Q: What does LDA give for Na substituting for Zn in chalcopyrite ZnSnAs2 (I-42d) (1 in 8) (remark: doubtful)?
A: The M_tot per cell is 0.003 μ_B and the maximum local spin moment is 0.000 μ_B.

Task: estimate the Hartree-Fock result for bismuth on the copper site (Bi_Cu) in delafossite CuScO2 (R-3m, rhombohedral) (1 in 7).
Answer: M_tot per cell 2 μ_B

Task: estimate the r2SCAN result for neutral interstitial chlorine (Cl_i) in AgFr2SbCl6 (Fm-3m, cubic) (30-atom cell).
Answer: M_tot per cell 1 μ_B and maximum local spin moment 0.544 μ_B

Task: estimate the vdW-DF-C09 result for neutral zinc on the gallium site (Zn_Ga) (next to 2 N) in Ga2Zn3Si3N8 (Cmm2, orthorhombic) (32-atom cell) (remark: doubtful).
Answer: M_tot per cell 0.000 μ_B and maximum local spin moment 0.000 μ_B

Task: estimate the optB86b-vdW result for a neutral vacancy on the magnesium sublattice (V_Mg) in Cs-Rb-Mg-Sn compound CsRbMgSn (Amm2, orthorhombic) (32-atom cell) (remark: doubtful: the moment doesn't fit the electron count, so bands are partly filled on this k-mesh).
Answer: M_tot per cell 0.978 μ_B and maximum local spin moment 0.218 μ_B

Q: What does PBEsol give for a neutral vacancy on the phosphorus sublattice (V_P) in strontium indium phosphide SrInP (P3m1, trigonal) (27-atom cell) (remark: doubtful)?
A: The M_tot per cell is 0.245 μ_B and the maximum local spin moment is 0.010 μ_B.

Q: What does PBEsol give for a neutral vacancy on the scandium sublattice (V_Sc) (site 2 of 2) in scandium gallium aluminum nitride Sc2GaAl2N5 (R3m, rhombohedral) (40-atom cell) (remark: doubtful)?
A: The M_tot per cell is 0.406 μ_B and the maximum local spin moment is 0.057 μ_B.

Q: What does PBEsol give for a neutral vacancy on the zinc sublattice (V_Zn) (site 1 of 4) in magnesium cadmium zinc oxide Mg2CdZn4O7 (R3m, rhombohedral) (42-atom cell) (remark: doubtful: the moment doesn't fit the electron count, so bands are partly filled on this k-mesh)?
A: The M_tot per cell is 1.75 μ_B and the maximum local spin moment is 0.341 μ_B.

Task: estimate the r2SCAN result for tantalum on the tungsten site (Ta_W) in a sheet of silver tungsten selenide Ag2WSe4 (1 in 4) (remark: doubtful).
Answer: M_tot per cell 0.500 μ_B and maximum local spin moment 0.052 μ_B

Q: What does AM05 give for a neutral Se-on-Pb antisite (site 4 of 6) in Pb6SnSe4Te3 (Cm) (42-atom cell) (remark: doubtful: the moment doesn't fit the electron count, so bands are partly filled on this k-mesh)?
A: The M_tot per cell is 1.479 μ_B and the maximum local spin moment is 0.363 μ_B.

Q: What does LDA give for Ru substituting for Cd in chalcopyrite CdSiAs2 (I-42d) (1 in 10) (remark: doubtful: the moment doesn't fit the electron count, so bands are partly filled on this k-mesh)?
A: The M_tot per cell is 1.702 μ_B and the maximum local spin moment is 0.806 μ_B.

Q: What does rVV10 give for Rh substituting for Mo in 3R-MoS2 (R3m) (5% Rh)?
A: The M_tot per cell is 3 μ_B and the maximum local spin moment is 0.599 μ_B.